[DFT (PBE)] Lu₂Ni₂In (P4/mbm, No. 127): DOS near E_F (about ±0.2 eV) = 0.629 states/eV per atom
[DFT (PBEsol)] SnGe₅N₈ (R-3m, No. 166), -0.8% biaxial strain in the (11-20) plane: calculated E_g^dir = 1.442 eV
[PET-OMat-S (machine-learned potential)] Ta₃Ge₂Si₄ (C2, No. 5): V/N = 15.3 A^3/atom
[r2SCAN meta-GGA] Heusler FeCo₂In (Fm-3m, No. 225): magnetization M = 1.38 μB/atom
[DFT-LDA] WMoO₄ (P-6m2, No. 187), +1% uniaxial strain along [1-100], other dimensions held: calculated bandgap = 0.34 eV
[MEAM (force field)] L10 FePt (P4/mmm), +1% biaxial strain in the (001) plane, other dimensions held (remark: without LO-TO splitting): highest Γ-point phonon frequency = 213 cm-1
[rev-vdW-DF2] In4C2Sn (R3m), +1.5% biaxial strain in the (0001) plane: ε_⊥ (normal to the (0001) plane) = -1.058 %
[MACE-MPA-0 (machine-learned potential)] HfNiGe (F-43m, No. 216): shear modulus (VRH average) = 74.26 GPa, aggregate Young's modulus Y (VRH) = 191.5 GPa, C11 = 235.6 GPa, C12 = 109.3 GPa, C44 = 82.74 GPa
[DFT (PBEsol)] InAlGe (P6₃/mmc, No. 194), at 6 GPa: ΔV/V_0 = -14.72 %
[DFT (PBE)] SrZnSi3 (I4mm), on the lattice of SrAuSi3 (remark: doubtful): DOS near E_F (about ±0.2 eV) = 0.325 states/eV per atom
[HSE06 hybrid DFT] TiClF (P6₃/mmc, No. 194): maximum local spin moment = 0.904 μB
[DFT (PBEsol)] strontium aluminum tantalate (P4/mmm, No. 123), -1% uniaxial strain along [100]: V/N = 11.9 A^3/atom